At the LDA level, ordered Sn0.25Si0.25Ge0.5 [P-4m2, no. 115] shows a formation energy from the elements of 0.06 eV/atom.

At the PET-OMat-S (machine-learned potential) level, TaSiC2 [R3m, no. 160] shows a formation energy from the elements of 0.06 eV/atom.

At the PBE level, TaWNb2 [Fm-3m, no. 225] (remark: doubtful: it includes the strain energy of another functional's geometry) shows a formation energy from the elements of 0.02 eV/atom.

According to PET-MAD-S 1.6 (machine-learned potential), SbAl3As4 [P-43m, no. 215] has a formation energy from the elements of -0.25 eV/atom.

According to r2SCAN, Mo2IrCu [P4mm, no. 99] has a formation energy from the elements of 0.15 eV/atom.

At the optB88-vdW level, NbSiC2 [P-4m2, no. 115] (remark: doubtful: it includes the strain energy of another functional's geometry) shows a formation energy from the elements of 0.02 eV/atom.

At the RPBE level, ordered Sc0.5Ga0.5N [P3m1, no. 156] shows a formation energy from the elements of -0.84 eV/atom.

At the PET-OMat-S (machine-learned potential) level, AlP3N4 [P-43m, no. 215] shows a formation energy from the elements of 0.59 eV/atom.

According to PBEsol, NbWGe4 [P4/mmm] has a formation energy from the elements of -0.21 eV/atom.

At the r2SCAN level, RuRh [P-3m1, no. 164] (remark: doubtful: it includes the strain energy of another functional's geometry) shows a formation energy from the elements of -0.01 eV/atom.

According to PBE+rVV10L, TaVN2 [Pmm2] has a formation energy from the elements of -1.21 eV/atom.

According to PBEsol, AlB2-type NbB2 [P6/mmm] has a formation energy from the elements of -0.79 eV/atom. When it is measured, the formation enthalpy is -59 kcal/mol (298 K).

At the PBE level, InAuAgSn [P3m1, no. 156] shows a formation energy from the elements of -0.12 eV/atom.

According to PBEsol, RuCoNiAl3 [P4mm, no. 99] has a formation energy from the elements of -0.65 eV/atom.

According to r2SCAN, NbRhCoAl [P4mm] has a formation energy from the elements of -0.54 eV/atom.

At the PET-MAD-S 1.6 (machine-learned potential) level, SnP3 (tin triphosphide) [R-3m, no. 166] shows a formation energy from the elements of -0.02 eV/atom.